* Cs2BaSrCl6 (P4/m): PBEsol (remark: doubtful) harmonic average of the effective mass of holes over crystal directions 1.684 m_0